Computed values

In the lab, K2OsBr6 (Fm-3m) shows a = 10.3 Å (K2PtCl6 type).
Task: estimate the r²SCAN result for antifluorite dipotassium hexabromoosmate.
Answer: lattice constant a 10.35 Å, density 4.486 g/cm³, mean distance to the nearest neighbour 2.750 Å, shortest distance from Os to its first shell of neighbours 2.491 Å and longest distance from Os to its first shell of neighbours 2.491 Å

Q: What does PBEsol give for tetragonal AgAlGeS₄ [#82] (-1% uniaxial strain parallel to [001])?
A: The lattice constant a is 5.621 Å, the lattice constant c is 9.713 Å, the density is 3.633 g/cm³, the mean distance to the nearest neighbour is 2.280 Å, the shortest distance from S to its first shell of neighbours is 2.239 Å and the longest distance from S to its first shell of neighbours is 2.495 Å.

Q: What does r²SCAN give for Sc2Pd4ZnIn [R-3m] (-0.75% biaxial strain in the (11-20) plane)?
A: The lattice constant a is 4.531 Å, the lattice constant c is 22.19 Å, the density is 8.722 g/cm³, the mean distance to the nearest neighbour is 2.699 Å, the shortest distance from Zn to its first shell of neighbours is 2.679 Å and the longest distance from Zn to its first shell of neighbours is 2.781 Å.

Task: estimate the PBEsol result for rhombohedral MoRuCoAl₉ [#146].
Answer: lattice constant a 4.855 Å, lattice constant c 25.38 Å, density 4.796 g/cm³ and mean distance to the nearest neighbour 2.584 Å

Task: estimate the rVV10 result for triclinic C₂₈H₁₅N₅ [#2] (at 2 GPa).
Answer: lattice constant a 6.355 Å, lattice constant b 8.001 Å, lattice constant c 17.72 Å, density 1.587 g/cm³, mean distance to the nearest neighbour 1.170 Å and shortest distance from N to its first shell of neighbours 1.019 Å

Task: estimate the r²SCAN result for monoclinic ordered Cs₀.₅Rb₀.₂₅K₀.₂₅CdP [#12].
Answer: lattice constant a 23.19 Å, lattice constant b 4.422 Å, lattice constant c 7.660 Å, density 4.316 g/cm³, mean distance to the nearest neighbour 2.940 Å and β of the conventional cell 109.2 °

Q: What does HSE06 give for rhombohedral Cd₆BeS₃Te₄ [#160] (at 2 GPa)?
A: The lattice constant a is 4.271 Å, the lattice constant c is 74.35 Å, the density is 5.472 g/cm³, the mean distance to the nearest neighbour is 2.557 Å, the shortest distance from Be to its first shell of neighbours is 2.402 Å and the longest distance from Be to its first shell of neighbours is 2.556 Å.

Task: estimate the r2SCAN+rVV10 result for monoclinic Ti₄PtS₁₀ [#12] (+3% equibiaxial strain in (001)).
Answer: lattice constant a 30.14 Å, lattice constant b 3.553 Å, lattice constant c 5.612 Å, density 3.908 g/cm³, mean distance to the nearest neighbour 2.415 Å and shortest distance from Ti to its first shell of neighbours 2.408 Å